- Ti3N4 (space group Pm-3m): r2SCAN shear modulus 158 GPa, Young's modulus 396 GPa
- orthorhombic Sc2ZrCo3Si3 (space group Pnma): r2SCAN shear modulus 90 GPa, Young's modulus 223 GPa
- orthorhombic Y2RuSi (space group Amm2): r2SCAN shear modulus 33 GPa, Young's modulus 89 GPa
- rhombohedral KSc4Zr6C9F2 (space group R-3m): r2SCAN+rVV10 shear modulus 93 GPa, Young's modulus 232 GPa
- orthorhombic Sr2PtO3 (space group Imm2): r2SCAN+rVV10 shear modulus 62 GPa, Young's modulus 158 GPa
- orthorhombic MnAl2O5 (space group Cmcm): r2SCAN shear modulus 121 GPa, Young's modulus 304 GPa
- tetragonal Sr2ZnGe2OSe6 (space group P-421m): r2SCAN+rVV10 shear modulus 21 GPa, Young's modulus 55 GPa
- cubic ZnIr2S4 (space group Fd-3m): r2SCAN shear modulus 55 GPa, Young's modulus 144 GPa